Computed values

## ordered Hf0.5Ti0.5Ga2Al3 (I-42m)
PET-MAD-S 1.6 (machine-learned potential) results
volume per atom: 17.1 Å³ per atom

## PdNiAu6 (I4/mmm)
DFT-LDA results
N(E) within ~0.2 eV of EF: 0.491 states/eV per atom

## KScBi2O6 (R3), R3 atomic arrangement with 38% mixed pairs
r2SCAN meta-GGA results
volume per atom: 14.7 Å³ per atom

## LiAuBr2 (R-3m)
GW (G0W0 from r²SCAN) results
calculated smallest direct gap: 5.275 eV

## Cd5SSeTe3 (Cm), +4.5% biaxial strain in the (001) plane
Stillinger-Weber (force field) results
volume per atom: 32.1 Å³ per atom

## SrNi2Sn2 (I4/mmm)
RPA@r²SCAN results
heat of formation: -0.40 eV atom⁻¹

## ordered W0.75Mo0.25S2 (Imm2), at 8 GPa
r²SCAN+rVV10 results
hole eff. mass (directional harmonic avg.): 0.517 m_e

## Mg2ZrTiO6 (R3), -2.4% biaxial strain in the (11-20) plane
GW (G0W0 from PBEsol) results
calculated energy band gap: 5.76 eV

## SrGe3Te4 (Pm), on the lattice of BaGe3Te4
evGW0@r²SCAN results
calculated smallest direct gap: 0.964 eV
median photon energy of the optical transitions: 3.183 eV

## ordered TiCoPdGa0.5Al0.5 (P-4m2)
r2SCAN meta-GGA results
magnetic moment: 0.47 μB/atom

## RuAgCo2Al4 (I4/mmm)
HSE06 hybrid DFT results
volume per atom: 12.7 Å³ per atom

## Al5P2Bi3 (Imm2)
r2SCAN meta-GGA results
heat of formation: -0.22 eV atom⁻¹

## NdCuO3 (Pm-3m)
SevenNet-0 (machine-learned potential) results
heat of formation: -1.92 eV atom⁻¹

## Ni7Ag4 (C2/m)
DFT (PBEsol) results
heat of formation: 0.20 eV atom⁻¹

## MnZn3Te4 (R3m), spins up-up-down
HSE06 hybrid DFT results
calculated energy band gap: 2.30 eV

## ordered Rb0.5K0.5CO (Cmcm), +1.5% [010] uniaxial strain
DFT (PBEsol) results
remark: doubtful
hole eff. mass (directional harmonic avg.): 2.543 m_e